DFT results

formula	symmetry	case	method	remark	result
In5AlAs4N2	Pmm2	-	SevenNet-l3i5 (machine-learned potential)	-	Voigt–Reuss–Hill shear modulus 21.05 GPa; isotropic Young's modulus in the Voigt–Reuss–Hill (VRH) scheme 56.37 GPa; Poisson's ratio (Hill) 0.339; HV (empirical estimate) 3.179 GPa; aggregate compressional wave velocity VP 3.879 km s⁻¹; vt (polycrystal) 1.915 km s⁻¹
Li-Ag compound LiAg3	I4/mmm	-	WC	-	density of states within about 0.2 eV of the Fermi energy 0.268 states/eV per atom; average vF 11.05 10⁵ m/s
molybdenum sulfide (MoS2)	-	2D sheet, uniaxially strained by +1.5% along a shortest lattice vector	PET-OMat-S (machine-learned potential)	without LO-TO splitting	highest phonon wavenumber at q = 0 (without LO–TO splitting) 458 1/cm
barium calcium hafnium oxide (BaCaHf2O6)	I-42m	using the SrCaHf2O6 cell parameters	optB86b-vdW	-	calculated band gap Eg 4.26 eV
sodium aluminum telluride (NaAlTe2)	I4/mcm	uniaxial [100] strain of +3%	HSEsol	-	calculated band gap Eg 1.96 eV
rubidium tantalum niobium oxide (Rb2TaNbO6)	P4/mmm	-	r²SCAN	-	E_form -2.74 eV atom⁻¹
indium gallium aluminum nitride (In2Ga3AlN6)	P3m1	-	GGA-PBEsol	doubtful	harmonic average of the effective mass of holes over crystal directions 0.667 mₑ
platinum nickel germanide (Pt4Ni2Ge3)	Amm2	uniaxial [001] strain of +1%	optB88-vdW	doubtful	density of states within about 0.2 eV of the Fermi energy 0.269 states/eV per atom